Simulation summary

Q: What does ωB97M-V/SMD//B3LYP-D4 give for the aqueous oxidation of the Si-Ge bond of Si(GeH3)(OH)F-GeH3 (a cluster model of SiGe) by HO2⁻ (3 further explicit waters, etchant at 1 mol/L, multistep oxidation) (remark: this method missed its lab check)?
A: The electronic energy of the product complex relative to the separated reactants is -550.4 kJ/mol.

Task: estimate the ωB97M-V/SMD//B3LYP-D4 result for Si-N bond scission by aqueous H3PO4 in Si(NH2)2F-NHSiH3 (a model cluster for Si3N4) (6 further explicit waters, etchant at 1 mol/L, associative path) (remark: this method missed its lab check).
Answer: electronic energy of the product complex relative to the separated reactants -171.3 kJ/mol